First-principles data

Crystal; Symmetry; Case; Method; Remark; Formation enthalpy [eV]
Ga3PAsSb; #156; neutral P on the Ga site (next to 3 As and 1 P), 36-atom supercell, referenced to the pure elements; PBEsol; -; 2.2
ordered Ge0.6875Si0.3125; #156; neutral vacancy on the Ge sublattice (site 7 of 11), Si-rich limit, 48-atom supercell; PET-OMat-S (machine-learned potential); -; 2.3
AlB4N5; Imm2; neutral Al vacancy, 50-atom cell, from the pure elements; PBEsol; -; 5.4
MgZr3Pd12; P4/mmm; neutral Pd vacancy (site 1 of 5), 32-atom cell, from the pure elements; PET-OMat-S (machine-learned potential); -; 1.7
K2TlCl3; Immm; neutral K-on-Tl antisite, 30-atom cell, from the pure elements; HSE06; -; -2.0
NiAu5Cu6; #65; neutral vacancy on the Au sublattice (site 1 of 3), 36-atom supercell, referenced to the pure elements; N12; doubtful: it includes the strain energy of another functional's geometry; 1.3
LaTi2Rh2; #139; neutral Ti on the La site, 25-atom supercell, referenced to the pure elements; PBEsol; doubtful: a missing or small moment may come from starting with too little spin, or none; 2.0
In3Ga3AlAs7; #1; neutral As on the In site (site 2 of 3), 28-atom supercell, referenced to the pure elements; LDA; doubtful: it includes the strain energy of another functional's geometry; 1.7